Calculated properties

Task: estimate the DFT-r2SCAN result for Ca3Pd2Zn9 in Immm.
Answer: ρ_calc 6.09 g/cm^3, signed distance to the hull of all other phases (positive above) 20 meV per atom, cohesive energy of the solid 2.38 eV atom⁻¹ and DOS at the Fermi level 0.40 per eV per atom

Q: What does DFT-r2SCAN give for Ti4RuGe in Cmc21?
A: The ρ_calc is 6.30 g/cm^3, the signed distance to the hull of all other phases (positive above) is 165 meV per atom, the cohesive energy of the solid is 5.28 eV atom⁻¹ and the DOS at the Fermi level is 0.66 per eV per atom.

Q: What does r²SCAN+rVV10 give for orthorhombic Al1 F1 Se5 Sn2 in Cmmm?
A: The ρ_calc is 4.66 g/cm^3, the signed distance to the hull of all other phases (positive above) is 312 meV per atom, the cohesive energy of the solid is 3.53 eV atom⁻¹ and the DOS at the Fermi level is 0.33 per eV per atom.

Task: estimate the DFT-r2SCAN result for orthorhombic magnesium aluminum oxide in Cmmm.
Answer: ρ_calc 3.30 g/cm^3, signed distance to the hull of all other phases (positive above) 128 meV per atom and cohesive energy of the solid 6.02 eV atom⁻¹
When MgAl2O4 (Fd-3m) is measured, the cohesive energy is 6.101 eV per atom. When MgAl2O4 (spinel) is measured, the density is 3.6 g/cm³ (polycrystal, true density of electrofused product, pores excluded).

Task: estimate the DFT-r2SCAN result for orthorhombic Hf2 N1 Ni5 in Pmmm.
Answer: ρ_calc 11.20 g/cm^3, signed distance to the hull of all other phases (positive above) 237 meV per atom, cohesive energy of the solid 5.60 eV atom⁻¹ and DOS at the Fermi level 0.67 per eV per atom

Task: estimate the r²SCAN+rVV10 result for monoclinic In1 Mo2 N3 in P21.
Answer: ρ_calc 7.71 g/cm^3, signed distance to the hull of all other phases (positive above) 18 meV per atom, cohesive energy of the solid 5.34 eV atom⁻¹ and DOS at the Fermi level 0.15 per eV per atom

Task: estimate the r²SCAN+U result for NiV2O5 in C2/c.
Answer: ρ_calc 4.94 g/cm^3 and signed distance to the hull of all other phases (positive above) 7 meV per atom

Task: estimate the DFT-r2SCAN result for orthorhombic Hf1 La1 O5 Sc1 in Pbam.
Answer: ρ_calc 6.65 g/cm^3, signed distance to the hull of all other phases (positive above) 70 meV per atom and cohesive energy of the solid 7.35 eV atom⁻¹

Task: estimate the DFT-r2SCAN result for hexagonal dicalcium silicide in P-62m.
Answer: ρ_calc 2.16 g/cm^3, signed distance to the hull of all other phases (positive above) 40 meV per atom and cohesive energy of the solid 3.45 eV atom⁻¹
Experimentally, Ca2Si (PbCl2 type, Pnma) has a density of 2.17 g/cm³.

Q: What does DFT-r2SCAN give for monoclinic F6 Nb1 Zn1 in P21/c?
A: The ρ_calc is 5.06 g/cm^3, the signed distance to the hull of all other phases (positive above) is 70 meV per atom and the cohesive energy of the solid is 4.59 eV atom⁻¹.

Task: estimate the DFT-r2SCAN result for orthorhombic Ni1 W3 in Ibam.
Answer: ρ_calc 17.42 g/cm^3, signed distance to the hull of all other phases (positive above) 44 meV per atom, cohesive energy of the solid 7.12 eV atom⁻¹ and DOS at the Fermi level 0.41 per eV per atom

Q: What does DFT-r2SCAN give for YNiSb in F-43m?
A: The ρ_calc is 7.05 g/cm^3, the signed distance to the hull of all other phases (positive above) is -57 meV per atom and the cohesive energy of the solid is 4.76 eV atom⁻¹.

Q: What does DFT-r2SCAN give for tetragonal N2 Ni2 Sr1 in I41/amd?
A: The ρ_calc is 5.08 g/cm^3, the signed distance to the hull of all other phases (positive above) is 336 meV per atom and the cohesive energy of the solid is 4.19 eV atom⁻¹.

Task: estimate the r²SCAN+rVV10 result for GeSb2Po2Te2 in R-3m.
Answer: ρ_calc 7.39 g/cm^3, signed distance to the hull of all other phases (positive above) 5 meV per atom, cohesive energy of the solid 2.86 eV atom⁻¹ and DOS at the Fermi level 0.00 per eV per atom

Task: estimate the r²SCAN+U result for tetragonal Mo1 O4 Sn1 in I41md.
Answer: ρ_calc 6.51 g/cm^3

Q: What does DFT-r2SCAN give for NbN2 in I4/mmm?
A: The ρ_calc is 5.73 g/cm^3, the signed distance to the hull of all other phases (positive above) is 196 meV per atom, the cohesive energy of the solid is 6.10 eV atom⁻¹ and the DOS at the Fermi level is 0.51 per eV per atom.